Pd₅Pb₃ (C2/c, monoclinic), DFT structure at the r2SCAN level, a axis longest and c shortest | PBEsol + Boltzmann transport with a constant mean free path (remark: not checked against measurements) | transverse orbital magnetoresistance Δρ/ρ (averaged over three axes, with field times mean free path at 100 T nm): 6.4 % | transverse orbital magnetoresistance Δρ/ρ (averaged over three axes, with field times mean free path at 1000 T nm): 140 % | longitudinal orbital magnetoresistance Δρ/ρ (averaged over three axes, with field times mean free path at 100 T nm): 3.7 % | longitudinal orbital magnetoresistance Δρ/ρ (averaged over three axes, with field times mean free path at 1000 T nm): 51 %
NaPd₃O₄ (Pm-3n, cubic), DFT-r2SCAN optimised crystal structure | r²SCAN + Boltzmann transport with a constant mean free path (remark: not checked against measurements) | transverse orbital magnetoresistance Δρ/ρ (averaged over three axes, with field times mean free path at 100 T nm): 1.2 % | transverse orbital magnetoresistance Δρ/ρ (averaged over three axes, with field times mean free path at 1000 T nm): 34 % | longitudinal orbital magnetoresistance Δρ/ρ (averaged over three axes, with field times mean free path at 100 T nm): 0.32 % | longitudinal orbital magnetoresistance Δρ/ρ (averaged over three axes, with field times mean free path at 1000 T nm): 4.1 %
LaAlGe (I41md), r2SCAN structure | PBEsol + Boltzmann transport with a constant mean free path (remark: not checked against measurements) | transverse orbital magnetoresistance Δρ/ρ (averaged over three axes, with field times mean free path at 100 T nm): 8.8 % | transverse orbital magnetoresistance Δρ/ρ (averaged over three axes, with field times mean free path at 1000 T nm): 290 % | longitudinal orbital magnetoresistance Δρ/ρ (averaged over three axes, with field times mean free path at 100 T nm): 1.9 % | longitudinal orbital magnetoresistance Δρ/ρ (averaged over three axes, with field times mean free path at 1000 T nm): 20 %
CaRhSn₂ (Cmcm, orthorhombic), after r2SCAN structural relaxation, unit cell with a < c < b | LAK + Boltzmann transport with a constant mean free path (remark: not checked against measurements) | transverse orbital magnetoresistance Δρ/ρ (averaged over three axes, with field times mean free path at 100 T nm): 2.0 % | transverse orbital magnetoresistance Δρ/ρ (averaged over three axes, with field times mean free path at 1000 T nm): 37 % | longitudinal orbital magnetoresistance Δρ/ρ (averaged over three axes, with field times mean free path at 100 T nm): 0.66 % | longitudinal orbital magnetoresistance Δρ/ρ (averaged over three axes, with field times mean free path at 1000 T nm): 12 %
A15 V3Ir (Pm-3n), r2SCAN structure | HSE06 + Boltzmann transport with a constant mean free path (remark: not checked against measurements) | transverse orbital magnetoresistance Δρ/ρ (averaged over three axes, with field times mean free path at 100 T nm): 2.2 % | transverse orbital magnetoresistance Δρ/ρ (averaged over three axes, with field times mean free path at 1000 T nm): 57 % | longitudinal orbital magnetoresistance Δρ/ρ (averaged over three axes, with field times mean free path at 100 T nm): 0.15 % | longitudinal orbital magnetoresistance Δρ/ρ (averaged over three axes, with field times mean free path at 1000 T nm): 2.8 %
Ca₂Zn₃Sn₆ (Cmcm, orthorhombic), r2SCAN-relaxed structure, c < a < b | r²SCAN + SOC + Boltzmann transport with a constant mean free path (remark: not checked against measurements) | transverse orbital magnetoresistance Δρ/ρ (averaged over three axes, with field times mean free path at 100 T nm): 9.5 % | transverse orbital magnetoresistance Δρ/ρ (averaged over three axes, with field times mean free path at 1000 T nm): 210 % | longitudinal orbital magnetoresistance Δρ/ρ (averaged over three axes, with field times mean free path at 100 T nm): 3.6 % | longitudinal orbital magnetoresistance Δρ/ρ (averaged over three axes, with field times mean free path at 1000 T nm): 46 %
SrCu₂Si₂ (I4/mmm, tetragonal), DFT-r2SCAN optimised crystal structure | HSE06 + Boltzmann transport with a constant mean free path (remark: not checked against measurements) | transverse orbital magnetoresistance Δρ/ρ (averaged over three axes, with field times mean free path at 100 T nm): 0.46 % | transverse orbital magnetoresistance Δρ/ρ (averaged over three axes, with field times mean free path at 1000 T nm): 19 % | longitudinal orbital magnetoresistance Δρ/ρ (averaged over three axes, with field times mean free path at 100 T nm): 0.18 % | longitudinal orbital magnetoresistance Δρ/ρ (averaged over three axes, with field times mean free path at 1000 T nm): 8.4 %
Ba₃Hg₁₀In (Immm, orthorhombic), r2SCAN-optimized geometry with lattice parameters a < b < c | HSE06 + Boltzmann transport with a constant mean free path (remark: not checked against measurements) | transverse orbital magnetoresistance Δρ/ρ (averaged over three axes, with field times mean free path at 100 T nm): 6.1 % | transverse orbital magnetoresistance Δρ/ρ (averaged over three axes, with field times mean free path at 1000 T nm): 130 % | longitudinal orbital magnetoresistance Δρ/ρ (averaged over three axes, with field times mean free path at 100 T nm): 3.4 % | longitudinal orbital magnetoresistance Δρ/ρ (averaged over three axes, with field times mean free path at 1000 T nm): 43 %
BaAu₂In₂ (Pnma, orthorhombic), relaxed using the r2SCAN functional, b the shortest axis and c the longest | r²SCAN + Boltzmann transport with a constant mean free path (remark: not checked against measurements) | transverse orbital magnetoresistance Δρ/ρ (averaged over three axes, with field times mean free path at 100 T nm): 5.2 % | transverse orbital magnetoresistance Δρ/ρ (averaged over three axes, with field times mean free path at 1000 T nm): 97 % | longitudinal orbital magnetoresistance Δρ/ρ (averaged over three axes, with field times mean free path at 100 T nm): 2.6 % | longitudinal orbital magnetoresistance Δρ/ρ (averaged over three axes, with field times mean free path at 1000 T nm): 34 %
Au₂ScAl (Fm-3m, cubic), DFT-r2SCAN optimised crystal structure | PBEsol + Boltzmann transport with a constant mean free path (remark: not checked against measurements) | transverse orbital magnetoresistance Δρ/ρ (averaged over three axes, with field times mean free path at 100 T nm): 1.3 % | transverse orbital magnetoresistance Δρ/ρ (averaged over three axes, with field times mean free path at 1000 T nm): 41 % | longitudinal orbital magnetoresistance Δρ/ρ (averaged over three axes, with field times mean free path at 100 T nm): 0.83 % | longitudinal orbital magnetoresistance Δρ/ρ (averaged over three axes, with field times mean free path at 1000 T nm): 11 %
beta-thallium, DFT-r2SCAN optimised crystal structure | LAK + Boltzmann transport with a constant mean free path (remark: not checked against measurements; the lattice has imaginary phonons at 295 K in one or more functionals) | transverse orbital magnetoresistance Δρ/ρ (averaged over three axes, with field times mean free path at 100 T nm): 0.84 % | transverse orbital magnetoresistance Δρ/ρ (averaged over three axes, with field times mean free path at 1000 T nm): 19 % | longitudinal orbital magnetoresistance Δρ/ρ (averaged over three axes, with field times mean free path at 100 T nm): 0.71 % | longitudinal orbital magnetoresistance Δρ/ρ (averaged over three axes, with field times mean free path at 1000 T nm): 10 %
LaAuSn (P6₃mc, hexagonal), DFT-r2SCAN optimised crystal structure | HSE06 + Boltzmann transport with a constant mean free path (remark: not checked against measurements; its Fermi surface is small, so slight doping could change this greatly) | transverse orbital magnetoresistance Δρ/ρ (averaged over three axes, with field times mean free path at 100 T nm): 2.5 % | transverse orbital magnetoresistance Δρ/ρ (averaged over three axes, with field times mean free path at 1000 T nm): 120 % | longitudinal orbital magnetoresistance Δρ/ρ (averaged over three axes, with field times mean free path at 100 T nm): 0.51 % | longitudinal orbital magnetoresistance Δρ/ρ (averaged over three axes, with field times mean free path at 1000 T nm): 9.5 %
Mg₂Ir₅ZnB₂ (P4/mbm, tetragonal), DFT-r2SCAN optimised crystal structure | r²SCAN + SOC + Boltzmann transport with a constant mean free path (remark: not checked against measurements) | transverse orbital magnetoresistance Δρ/ρ (averaged over three axes, with field times mean free path at 100 T nm): 5.1 % | transverse orbital magnetoresistance Δρ/ρ (averaged over three axes, with field times mean free path at 1000 T nm): 150 % | longitudinal orbital magnetoresistance Δρ/ρ (averaged over three axes, with field times mean free path at 100 T nm): 3.4 % | longitudinal orbital magnetoresistance Δρ/ρ (averaged over three axes, with field times mean free path at 1000 T nm): 63 %
LaIr₂ (Fd-3m, cubic), DFT-r2SCAN optimised crystal structure | HSE06 + Boltzmann transport with a constant mean free path (remark: not checked against measurements) | transverse orbital magnetoresistance Δρ/ρ (averaged over three axes, with field times mean free path at 100 T nm): 2.7 % | transverse orbital magnetoresistance Δρ/ρ (averaged over three axes, with field times mean free path at 1000 T nm): 58 % | longitudinal orbital magnetoresistance Δρ/ρ (averaged over three axes, with field times mean free path at 100 T nm): 0.73 % | longitudinal orbital magnetoresistance Δρ/ρ (averaged over three axes, with field times mean free path at 1000 T nm): 10 %
LaIr₅ (P6/mmm, hexagonal), DFT-r2SCAN optimised crystal structure | r²SCAN + SOC + Boltzmann transport with a constant mean free path (remark: not checked against measurements) | transverse orbital magnetoresistance Δρ/ρ (averaged over three axes, with field times mean free path at 100 T nm): 2.1 % | transverse orbital magnetoresistance Δρ/ρ (averaged over three axes, with field times mean free path at 1000 T nm): 53 % | longitudinal orbital magnetoresistance Δρ/ρ (averaged over three axes, with field times mean free path at 100 T nm): 0.99 % | longitudinal orbital magnetoresistance Δρ/ρ (averaged over three axes, with field times mean free path at 1000 T nm): 21 %
platinum cobaltate (CoPtO₂) (R-3m, rhombohedral), DFT-r2SCAN optimised crystal structure | HSE06 + Boltzmann transport with a constant mean free path (remark: not checked against measurements) | transverse orbital magnetoresistance Δρ/ρ (averaged over three axes, with field times mean free path at 100 T nm): 0.18 % | transverse orbital magnetoresistance Δρ/ρ (averaged over three axes, with field times mean free path at 1000 T nm): 14 % | longitudinal orbital magnetoresistance Δρ/ρ (averaged over three axes, with field times mean free path at 100 T nm): 0.023 % | longitudinal orbital magnetoresistance Δρ/ρ (averaged over three axes, with field times mean free path at 1000 T nm): 0.69 %
Li2MgPb (Fm-3m), r2SCAN structure | r²SCAN + SOC + Boltzmann transport with a constant mean free path (remark: not checked against measurements) | transverse orbital magnetoresistance Δρ/ρ (averaged over three axes, with field times mean free path at 100 T nm): 0.88 % | transverse orbital magnetoresistance Δρ/ρ (averaged over three axes, with field times mean free path at 1000 T nm): 34 % | longitudinal orbital magnetoresistance Δρ/ρ (averaged over three axes, with field times mean free path at 100 T nm): 0.30 % | longitudinal orbital magnetoresistance Δρ/ρ (averaged over three axes, with field times mean free path at 1000 T nm): 7.9 %
LaCu₄P₃ (P4/nmm, tetragonal), DFT-r2SCAN optimised crystal structure | r²SCAN + Boltzmann transport with a constant mean free path (remark: not checked against measurements) | transverse orbital magnetoresistance Δρ/ρ (averaged over three axes, with field times mean free path at 100 T nm): 4.5 % | transverse orbital magnetoresistance Δρ/ρ (averaged over three axes, with field times mean free path at 1000 T nm): 74 % | longitudinal orbital magnetoresistance Δρ/ρ (averaged over three axes, with field times mean free path at 100 T nm): 1.2 % | longitudinal orbital magnetoresistance Δρ/ρ (averaged over three axes, with field times mean free path at 1000 T nm): 12 %
Li₂Si (R-3m, rhombohedral), DFT-r2SCAN optimised crystal structure | r²SCAN + Boltzmann transport with a constant mean free path (remark: not checked against measurements) | transverse orbital magnetoresistance Δρ/ρ (averaged over three axes, with field times mean free path at 100 T nm): 0.24 % | transverse orbital magnetoresistance Δρ/ρ (averaged over three axes, with field times mean free path at 1000 T nm): 18 % | longitudinal orbital magnetoresistance Δρ/ρ (averaged over three axes, with field times mean free path at 100 T nm): 0.18 % | longitudinal orbital magnetoresistance Δρ/ρ (averaged over three axes, with field times mean free path at 1000 T nm): 12 %
Li₄RhH₄ (I4/m, tetragonal), DFT-r2SCAN optimised crystal structure | HSE06 + Boltzmann transport with a constant mean free path (remark: not checked against measurements) | transverse orbital magnetoresistance Δρ/ρ (averaged over three axes, with field times mean free path at 100 T nm): 0.25 % | transverse orbital magnetoresistance Δρ/ρ (averaged over three axes, with field times mean free path at 1000 T nm): 11 % | longitudinal orbital magnetoresistance Δρ/ρ (averaged over three axes, with field times mean free path at 100 T nm): 0.13 % | longitudinal orbital magnetoresistance Δρ/ρ (averaged over three axes, with field times mean free path at 1000 T nm): 6.1 %
Zr5CuSn3 (P63/mcm), r2SCAN structure | r²SCAN + Boltzmann transport with a constant mean free path (remark: not checked against measurements) | transverse orbital magnetoresistance Δρ/ρ (averaged over three axes, with field times mean free path at 100 T nm): 3.7 % | transverse orbital magnetoresistance Δρ/ρ (averaged over three axes, with field times mean free path at 1000 T nm): 62 % | longitudinal orbital magnetoresistance Δρ/ρ (averaged over three axes, with field times mean free path at 100 T nm): 1.8 % | longitudinal orbital magnetoresistance Δρ/ρ (averaged over three axes, with field times mean free path at 1000 T nm): 26 %
AlB2-type CaGa₂, DFT-r2SCAN optimised crystal structure | r²SCAN + Boltzmann transport with a constant mean free path (remark: not checked against measurements; the lattice has imaginary phonons at 295 K in one or more functionals) | transverse orbital magnetoresistance Δρ/ρ (averaged over three axes, with field times mean free path at 100 T nm): 0.45 % | transverse orbital magnetoresistance Δρ/ρ (averaged over three axes, with field times mean free path at 1000 T nm): 20 % | longitudinal orbital magnetoresistance Δρ/ρ (averaged over three axes, with field times mean free path at 100 T nm): 0.10 % | longitudinal orbital magnetoresistance Δρ/ρ (averaged over three axes, with field times mean free path at 1000 T nm): 5.1 %
YNi2B2 (C2/c), r2SCAN structure, axes b < c < a | LAK + Boltzmann transport with a constant mean free path (remark: not checked against measurements) | transverse orbital magnetoresistance Δρ/ρ (averaged over three axes, with field times mean free path at 100 T nm): 1.3 % | transverse orbital magnetoresistance Δρ/ρ (averaged over three axes, with field times mean free path at 1000 T nm): 43 % | longitudinal orbital magnetoresistance Δρ/ρ (averaged over three axes, with field times mean free path at 100 T nm): 0.64 % | longitudinal orbital magnetoresistance Δρ/ρ (averaged over three axes, with field times mean free path at 1000 T nm): 17 %
NbPd₂ (Immm, orthorhombic), r2SCAN-optimized geometry with lattice parameters a < b < c | r²SCAN + SOC + Boltzmann transport with a constant mean free path (remark: not checked against measurements) | transverse orbital magnetoresistance Δρ/ρ (averaged over three axes, with field times mean free path at 100 T nm): 0.41 % | transverse orbital magnetoresistance Δρ/ρ (averaged over three axes, with field times mean free path at 1000 T nm): 17 % | longitudinal orbital magnetoresistance Δρ/ρ (averaged over three axes, with field times mean free path at 100 T nm): 0.38 % | longitudinal orbital magnetoresistance Δρ/ρ (averaged over three axes, with field times mean free path at 1000 T nm): 13 %
Zr₂Ga₃ (Fdd2, orthorhombic), r2SCAN-relaxed structure, c < a < b | LAK + Boltzmann transport with a constant mean free path (remark: not checked against measurements) | transverse orbital magnetoresistance Δρ/ρ (averaged over three axes, with field times mean free path at 100 T nm): 1.2 % | transverse orbital magnetoresistance Δρ/ρ (averaged over three axes, with field times mean free path at 1000 T nm): 36 % | longitudinal orbital magnetoresistance Δρ/ρ (averaged over three axes, with field times mean free path at 100 T nm): 0.45 % | longitudinal orbital magnetoresistance Δρ/ρ (averaged over three axes, with field times mean free path at 1000 T nm): 13 %
LuGe2 (Cmcm), r2SCAN structure, axes c < a < b | HSE06 + Boltzmann transport with a constant mean free path (remark: not checked against measurements) | transverse orbital magnetoresistance Δρ/ρ (averaged over three axes, with field times mean free path at 100 T nm): 2.0 % | transverse orbital magnetoresistance Δρ/ρ (averaged over three axes, with field times mean free path at 1000 T nm): 46 % | longitudinal orbital magnetoresistance Δρ/ρ (averaged over three axes, with field times mean free path at 100 T nm): 0.93 % | longitudinal orbital magnetoresistance Δρ/ρ (averaged over three axes, with field times mean free path at 1000 T nm): 19 %
C14 Laves phase KNa₂, DFT-r2SCAN optimised crystal structure | LAK + Boltzmann transport with a constant mean free path (remark: not checked against measurements; a lower, magnetic state may exist) | transverse orbital magnetoresistance Δρ/ρ (averaged over three axes, with field times mean free path at 100 T nm): 4.8 % | transverse orbital magnetoresistance Δρ/ρ (averaged over three axes, with field times mean free path at 1000 T nm): 91 % | longitudinal orbital magnetoresistance Δρ/ρ (averaged over three axes, with field times mean free path at 100 T nm): 2.4 % | longitudinal orbital magnetoresistance Δρ/ρ (averaged over three axes, with field times mean free path at 1000 T nm): 33 %
HfPtGa (P-62c, hexagonal), DFT-r2SCAN optimised crystal structure | HSE06 + Boltzmann transport with a constant mean free path (remark: not checked against measurements) | transverse orbital magnetoresistance Δρ/ρ (averaged over three axes, with field times mean free path at 100 T nm): 1.4 % | transverse orbital magnetoresistance Δρ/ρ (averaged over three axes, with field times mean free path at 1000 T nm): 52 % | longitudinal orbital magnetoresistance Δρ/ρ (averaged over three axes, with field times mean free path at 100 T nm): 0.62 % | longitudinal orbital magnetoresistance Δρ/ρ (averaged over three axes, with field times mean free path at 1000 T nm): 17 %
Zr₃Te (I-4, tetragonal), DFT-r2SCAN optimised crystal structure | LAK + Boltzmann transport with a constant mean free path (remark: not checked against measurements) | transverse orbital magnetoresistance Δρ/ρ (averaged over three axes, with field times mean free path at 100 T nm): 3.0 % | transverse orbital magnetoresistance Δρ/ρ (averaged over three axes, with field times mean free path at 1000 T nm): 84 % | longitudinal orbital magnetoresistance Δρ/ρ (averaged over three axes, with field times mean free path at 100 T nm): 1.3 % | longitudinal orbital magnetoresistance Δρ/ρ (averaged over three axes, with field times mean free path at 1000 T nm): 21 %
KNb₄O₆ (P4/mmm, tetragonal), DFT-r2SCAN optimised crystal structure | LAK + Boltzmann transport with a constant mean free path (remark: not checked against measurements) | transverse orbital magnetoresistance Δρ/ρ (averaged over three axes, with field times mean free path at 100 T nm): 0.55 % | transverse orbital magnetoresistance Δρ/ρ (averaged over three axes, with field times mean free path at 1000 T nm): 20 % | longitudinal orbital magnetoresistance Δρ/ρ (averaged over three axes, with field times mean free path at 100 T nm): 0.12 % | longitudinal orbital magnetoresistance Δρ/ρ (averaged over three axes, with field times mean free path at 1000 T nm): 4.1 %
SrPt₃Al₂ (P6/mmm, hexagonal), DFT-r2SCAN optimised crystal structure | PBEsol + Boltzmann transport with a constant mean free path (remark: not checked against measurements) | transverse orbital magnetoresistance Δρ/ρ (averaged over three axes, with field times mean free path at 100 T nm): 2.7 % | transverse orbital magnetoresistance Δρ/ρ (averaged over three axes, with field times mean free path at 1000 T nm): 61 % | longitudinal orbital magnetoresistance Δρ/ρ (averaged over three axes, with field times mean free path at 100 T nm): 1.3 % | longitudinal orbital magnetoresistance Δρ/ρ (averaged over three axes, with field times mean free path at 1000 T nm): 25 %
Ti3Pd5 (P4/mmm), r2SCAN structure | LAK + Boltzmann transport with a constant mean free path (remark: not checked against measurements; the lattice has imaginary phonons at 295 K in one or more functionals) | transverse orbital magnetoresistance Δρ/ρ (averaged over three axes, with field times mean free path at 100 T nm): 2.1 % | transverse orbital magnetoresistance Δρ/ρ (averaged over three axes, with field times mean free path at 1000 T nm): 53 % | longitudinal orbital magnetoresistance Δρ/ρ (averaged over three axes, with field times mean free path at 100 T nm): 0.68 % | longitudinal orbital magnetoresistance Δρ/ρ (averaged over three axes, with field times mean free path at 1000 T nm): 11 %